crystal	symmetry	functional	remark	magnetic moment per atom [μB per atom]
V36MoRh17C18	P-6m2	r2SCAN meta-GGA	-	0.00
CaRhAs2	Cmcm	r2SCAN meta-GGA	-	0.00
K6HgS4	P6_3mc	r2SCAN+rVV10	-	0.00
LaPd2Cu	Pnma	r2SCAN meta-GGA	-	0.00
Ti3Mo2Si3	Amm2	r2SCAN meta-GGA	the magnetic order is undecided	0.05
EuZn5	P6/mmm	r2SCAN+rVV10	-	0.00
Na2AgIn3	Pmm2	r2SCAN+rVV10	-	0.00
Mg2IrSn	F-43m	r2SCAN meta-GGA	-	0.00
potassium tin tribromide (KSnBr3)	Pnma	r2SCAN+rVV10	-	0.00
Li4WO5	I4	r2SCAN meta-GGA	-	0.00
Y4Rh7Sb6	Im-3m	r2SCAN meta-GGA	-	0.00
CrMn6Ge6	P6/mmm	r2SCAN meta-GGA	-	0.76